low-cristobalite SiO2 (101) facet terminated by single silanols at 4.9/nm², surface O atom (bonded to Si, and to Si of the adsorbate; accepting an H bond from O; 0.1 Å above the adsorbate-free surface's top heavy atom) beside the adsorbed product of the step O-SiH(NMe2)2* + O3 → O-Si(NMe2)2(OOOH)* (earlier: SiH(NMe2)3 binds at O-H and loses NMe2 as HNMe2), coverage 0.61 × 10¹⁴ cm⁻² by r²SCAN ΔSCF on r²SCAN+rVV10 geometries (remark: its lab check passed, but had no case like this; the product may have lower forms) -> O 1s binding energy (referenced to the vacuum level of the adsorbate-free surface, calibrated to one measured line) 538.16 eV, O 1s core-level shift with respect to the substrate line 0.18 eV, ΔBE_initial(O 1s) vs. substrate peak 0.26 eV, final-state contribution to the O 1s core-level shift relative to the substrate peak -0.08 eV